r²SCAN predicts that Y₆S₅ (C2/m, no. 12) has an elastic constant C44 of 59.3 GPa, an elastic constant C55 of 63.3 GPa, an elastic constant C66 of 44.8 GPa, an elastic constant C15 of -21.6 GPa, an elastic constant C25 of 21.3 GPa and an elastic constant C35 of -0.4 GPa.